DFT results

At the ωB97M-V//r²SCAN+rVV10 level, the reaction O-SnCl* + Sb(SiMe3)3 → O-Sn(Sb(SiMe3)2)* + SiMe3Cl (ligand swap with a co-reactant; following O-H* + SnCl2 → O-SnCl* + HCl; the grafted Sn is bonded to one O and one OH of the surface) on α-cristobalite SiO<sub>2</sub>(101) surface with a single-silanol density of 4.9 nm⁻² (slab model with a 1.63 nm² lateral cell) (remark: not checked against measurements) shows a transition-state energy relative to the adsorbed state of 1.34 eV, a transition-state energy relative to the separated reactants of 0.17 eV and a barrier for the back reaction of the adsorbed products of 0.86 eV.